Computed values

compound; symmetry; method; remark; highest phonon wavenumber at q = 0 (without LO–TO splitting) [cm^-1]
Al4CuPdCa2; Amm2; MACE-MPA-0 (machine-learned potential); without LO-TO splitting; 304
BaLaCuS3; P21/m; MACE-MPA-0 (machine-learned potential); without LO-TO splitting; 271
Sc4Y; I4/m; PET-OMAD-S (machine-learned potential); without LO-TO splitting; 180
MoWZn2N4; P-6m2; GGA-PBEsol; without LO-TO splitting; 725
IrZr2P; P2_1/m; PET-OMAD-S (machine-learned potential); without LO-TO splitting; 311
BaCaNi4Ge2; P-6m2; PET-OMat-S (machine-learned potential); without LO-TO splitting; 253
SnHf2S5Se; Cm; rVV10; without LO-TO splitting; 313
RhWV2; P4/mmm; GGA-PBEsol; without LO-TO splitting; 293